We ran DFT (r2SCAN) on a substitutional Rh impurity at the Te site in alpha-tellurium dioxide and found that its rhodium Bader net charge at a total defect charge of +4 is 1.91 e, its rhodium Bader net charge at a total defect charge of +3 is 1.79 e, its rhodium Bader net charge at a total defect charge of +1 is 1.73 e, its rhodium Bader net charge at a total defect charge of -1 is 1.37 e, its rhodium Bader net charge at a total defect charge of -2 is 1.03 e and its rhodium Bader net charge at a total defect charge of -3 is 0.69 e.

We ran transition-state theory on rev-vdW-DF2//r2SCAN+rVV10 on the reaction O-Mn(EtCp)* + N2H4 → O-Mn(NHNH2)* + EtCpH (co-reactant's ligand exchange; following O-H* + Mn(EtCp)2 → O-Mn(EtCp)* + EtCpH; the grafted Mn is bonded to one O and one OH of the surface) on hydroxylated α-cristobalite SiO₂(101) with 4.9 single silanols per nm² (surface supercell of 1.63 nm²) (remark: r2SCAN+rVV10 missed its lab check on barriers; the products lie above the transition state) and found that its log10 of the gas-surface reaction rate in s⁻¹ per free site at a reactant gas pressure of 1 Torr and 100 °C is 0.4, its log10 of the gas-surface reaction rate in s⁻¹ per free site at a reactant gas pressure of 1 Torr and 200 °C is 0.4, its log10 of the gas-surface reaction rate in s⁻¹ per free site at a reactant gas pressure of 1 Torr and 300 °C is 0.4, its log10 of the gas-surface reaction rate in s⁻¹ per free site at a reactant gas pressure of 1 Torr and 400 °C is 0.5, its log₁₀ of the first-order rate constant for reaction from the adsorbed state, in s⁻¹, at 100 °C is 2.0 and its log₁₀ of the first-order rate constant for reaction from the adsorbed state, in s⁻¹, at 200 °C is 4.1.

When N on O's site next to a vacancy of Al in θ-Al2O3 (C2/m) (charge -1, spin 1/2, on the Al site with 4 O at a mean 1.77 Å and the O site with 3 Al at a mean 1.79 Å, about C1 symmetry, nucleus: Al with 5 O at 1.82 to 1.97 Å and 1 N at 2.02 Å, part of the defect, 2.02 Å from the atom with the most spin) is calculated with PBEsol on HSE06 geometries (remark: this charge is never the stable one), the net spin within the atom's Voronoi cell is 0.002 electrons.

We ran r2SCAN ΔSCF on r2SCAN+rVV10 geometries on a C atom (in C9H17HfN2; bonded to H, 2 C and Hf; one of 5 alike) of reacted HfCp(NMe2)3 (split into C9H17FHfN2 (with F from the slab, with no bond to the surface) and C2H6N (on Si)) on Si(100)-(2×1), with one F on each dimer atom (coverage 0.85 per nm²) (remark: its lab check passed, but had no case like this; other products may be lower) and found that its C 1s core ionization energy (relative to the vacuum level of the surface with no adsorbate, calibrated using one experimental peak) is 290.41 eV.

When a defect pair of a substitutional Mg impurity at the Si site and interstitial C in 4H-silicon carbide (4H polytype, charge -1, spin 1/2, on the quasi-cubic site of Si, about Cs symmetry, nucleus: Si with 5 C at 1.85 to 1.95 Å, 1.95 Å from the atom with the most spin) is calculated with r2SCAN on HSE06 geometries (remark: the isotropic part lacks core polarization), the isotropic hyperfine interaction with the ²⁹Si nucleus is 32.5 MHz and the silicon-29 dipolar hyperfine coupling constant (A∥ − A_iso)/2 is -2.45 MHz.

When ZrBr₄ on aluminum-terminated D0₂₃-structured ZrAl₃(110) is calculated with RPBE//rev-vdW-DF2 (remark: the same calculation in rev-vdW-DF2 missed its lab check), the ΔE_ads (negative for stable adsorption) is -1.15 eV and the reaction energy of formation from solid zirconium, gaseous HBr and gaseous H₂ is -6.68 eV.

We ran BEEF-vdW on rev-vdW-DF2 geometries on an ordered monolayer of the phosphonic acid C4H11O3P (R-PO(OH)2 → RPO3* + H2, R = butyl) on clean Pt(111) single-crystal surface (packing density 4.28 molecules/nm², 2 per supercell) (remark: this kind of calculation missed its lab check; such changes were mostly too negative) and found that its ΔΦ is -1.37 eV.

When the reaction H2O → OH* + H* (dissociative adsorption) on unpassivated Au(111) surface (surface supercell of 1.16 nm²) is calculated with transition-state theory on rev-vdW-DF2//r2SCAN+rVV10 (remark: r2SCAN+rVV10 missed its lab check on barriers), the log₁₀ of the first-order rate constant for reaction from the adsorbed state, in s⁻¹, at 300 °C is -3.4.

When the band of the antisymmetric W-O stretch of O bonded to three W (the lower in wavenumber of 2 such; 8 modes per cell) on W(110) with O occupying threefold hollows at half-monolayer coverage, (2×1) (simulation cell of 1.1 nm²) is calculated with r2SCAN+rVV10 (remark: not checked against measurements), the IIR per cell (E ⊥ surface) is 4.1 km/mol.

We ran r2SCAN+rVV10 on the band of the Al-O stretch of O bonded to Al, Ga and In (mixed with the In-O stretch of O bonded to Al, Ga and In; the lower in wavenumber of 2 such; one mode per cell) at the reacting site after the step O-H* + O-AlMe2* → (O)2AlMe* + CH4 (earlier: AlMe3 monomer binds at O-H and loses Me as CH4) on amorphous InGaZnO₄ slab bearing 6.9 OH per square nanometer of surface (simulation cell of 1.2 nm²) (remark: such values missed their lab check in r2SCAN+rVV10; one small patch, and a learned potential made the glass; noisy force constants; the product may have lower forms) and found that its ν̃_harm is 573 cm^-1 and its harmonic frequency ω of the deuterated analog (D for H) is 564 cm^-1.

When a defect pair of a substitutional S impurity at the O site and H in an interstitial position in monoclinic hafnium oxide (O site with 3 Hf ligands, mean bond length 2.08 Å, net spin moment 1 μB when the charge is 0 and 0 μB when it is -1) is calculated with DD-r2SCAN (remark: one charge is never the lowest (negative U); the host also self-traps holes; such values missed their lab check), the emission bandwidth at 0 K for hole capture by a center of charge -1 is 0.50 eV.

We ran r2SCAN+rVV10 on AlN in the sodium chloride structure with Hf occupying 2.08% of the cation positions and C occupying 2.08% of the anion positions (stress-free, Al₄₇HfCN₄₇ SQS supercell, one configuration) (remark: not checked against measurements) and found that its cell length a is 4.055 Å.

When the reaction O-H* + InMe3 → O-InMe2* + CH4 (first ligand exchange) on hydroxylated hexagonal La₂O₃(0001) at a coverage of 10.0 OH per nm² (surface supercell of 1.20 nm²) is calculated with rev-vdW-DF2//r2SCAN+rVV10 (remark: not checked against measurements), the adsorption energy before reaction, E(adsorbed) − E(separated) is -1.31 eV and the E(separated products, best site found) − E(separated reactants) is -1.89 eV.

When an In atom (with a share of the trapped electrons; neighbours O at 2.14, 2.20 and 2.27 Å; nearest metal In at 2.84 Å; 3.62 Å from the defect) at interstitial H (charge -1; as a hydroxyl; nearest metals Zn at 2.5 Å, In at 2.7 Å, In at 2.8 Å, In at 3.0 Å and Zn at 3.1 Å) in amorphous mixed oxide of indium, gallium and zinc in the atomic proportions 2:1:2 is calculated with LAK ΔSCF on r2SCAN geometries (remark: not checked against measurements; a learned potential made the glass; metals trap two of the electrons, and in HSE06 such forms are almost never as stable as charge +1; includes a lasting rearrangement of the glass; without the cell's charged background, about 0.2 eV higher per unit of positive charge), the In 3d core-level binding energy shift relative to the In average in the defect-free film is -0.07 eV.

We ran ωB97M-V//ωB97X-D3(BJ) on the ligand redistribution WOF₄(g) + In(CH₃)₃(g) → WO(CH₃)F₃(g) + In(CH₃)₂F(g) (remark: not checked against measurements) and found that its relative enthalpy ΔH of the singlet TS in step 2 of 2 at 298 K (separated reactants as zero) is 9.4 kJ mol⁻¹.

When vacancy-assisted Cr migration in hexagonal niobium nitride (P6̄m2, hexagonal) (substitutional on the Nb site, paired with a Nb vacancy, chemical potentials limited by the elemental phases or spontaneous vacancy formation, competing compounds neglected) is calculated with RPBE on r2SCAN geometries (remark: the same calculation in r2SCAN missed its lab check; diffusion in real samples may be far faster), the Ea for diffusion, equilibrium cv, Nb-rich is 5.57 eV and the Ea for diffusion, equilibrium cv, N-rich is 3.66 eV.

We ran DFT (r2SCAN) on an O atom (bonded to 3 Ga; 2.55 Å from the defect) at interstitial H (charge +1; as a hydroxyl; nearest metals Ga at 2.4 Å, Ga at 2.7 Å, Ga at 3.1 Å, Ga at 3.3 Å and Ga at 3.3 Å) in non-crystalline Ga₂O₃ (remark: such values missed their lab check; a learned potential made the glass) and found that its oxygen-17 quadrupolar coupling C_Q is 3.76 MHz and its electric-field-gradient (EFG) asymmetry η is 0.80.

We ran ωB97M-V//ωB97X-D3(BJ) on the gas-phase protolysis RhHCl2 + H2 → RhH2Cl + HCl (remark: this method missed its lab check on transition metals' reaction enthalpies) and found that its enthalpy of reaction at 298 K is 10.2 kJ mol⁻¹, its reaction Gibbs energy ΔrG at 100 °C and 1 bar is 6.2 kJ mol⁻¹, its reaction Gibbs energy ΔrG at 200 °C and 1 bar is 4.9 kJ mol⁻¹, its reaction Gibbs energy ΔrG at 300 °C and 1 bar is 3.8 kJ mol⁻¹ and its reaction Gibbs energy ΔrG at 400 °C and 1 bar is 2.8 kJ mol⁻¹.

We ran LAK on r2SCAN geometries on an O atom (bonded to 1 In and 2 Ga; 2.59 Å from the defect) at interstitial H (charge -1; as H on metal; nearest metals Ga at 1.7 Å, Ga at 1.9 Å, In at 3.3 Å, Ga at 3.4 Å and Ga at 3.4 Å) in a-InGaO (In:Ga = 1:2) (remark: such values missed their lab check; a learned potential made the glass; usually not the lowest form at this charge) and found that its oxygen-17 quadrupolar coupling C_Q is 4.73 MHz.

We ran r2SCAN ΔSCF on r2SCAN+rVV10 geometries on a surface Ti atom (bonded to 5 N, and to Cl of the adsorbate; 0.1 Å above the adsorbate-free surface's top heavy atom) beside the adsorbed product of the step ZrCl4 → ZrCl3* + Cl* on clean TiN(100) surface (adsorbate coverage of 0.86 per nm²) (remark: its lab check passed, but had no case like this; its calibration, in a metal, may not carry over; the product may have lower forms) and found that its Ti 2p3/2 BE (vs. EF, one-point calibration to experiment) is 455.28 eV.

We ran rev-vdW-DF2 on an ordered monolayer of the sulfonic acid C6H6O3S (R-SO3H → RSO3* + ½ H2, R = phenyl) on bare Ag(111) (3.97 molecules per nm², 2 per cell) (remark: this kind of calculation missed its lab check; such tilts were far too large) and found that its avg. tail tilt vs. surface normal is 2 degrees.

When a Zn atom (bonded to 4 O at 1.94 to 2.01 Å) in a-GaZnO (Ga:Zn = 2:1) (non-defective cell, melt-quench realization 4) is calculated with DFT (r2SCAN) (remark: such values missed their lab check; a learned potential made the glass), the C_Q (e²qQ/h) of ⁶⁷Zn is 8.8 MHz and the electric-field-gradient (EFG) asymmetry η is 0.31.

We ran r2SCAN+rVV10 on the reaction Nb-O + H2 → Nb-H + H-O of one molecule with one Nb-O bond in glassy Nb₂O₅ (representative scissile bond of 1.86 Å, attacked Nb center 6-fold coordinated by O, departing O 2-fold by Nb with a bond angle of 145°) (remark: a learned potential made the glass; other bonds change too; reducing the cations instead may be far more favourable; the attacked bond doesn't fully break) and found that its ZPE of the transition state minus that of the free gas and the empty glass is 0.10 eV and its ZPVE contribution to the reaction energy ΔEr (w.r.t. the gas-phase reactant and guest-free glass) is 0.24 eV.

When a single Sn atom adsorbed at the B step edge (triangular microfacet) of Ir(111) is calculated with transition-state theory on RPBE with r2SCAN+rVV10's prefactor (remark: the same calculation in r2SCAN+rVV10 missed its lab check on barriers), the hop-over (roll-over) step-descent rate per path at 25 °C is 530000 s⁻¹, the hop-over (roll-over) step-descent rate per path at 100 °C is 1e+07 s⁻¹, the hop-over (roll-over) step-descent rate per path at 250 °C is 3.1e+08 s⁻¹ and the hop-over (roll-over) step-descent rate per path at 400 °C is 2e+09 s⁻¹.